Br9 Cs3 Sb2 (space group P-3m1, #164) by r2SCAN, corrected for spin-orbit coupling -> energy of formation -1.34 eV/atom
Cu3Au-type HfRh3 by DFT (PBE) -> net moment 0.00 μB/atom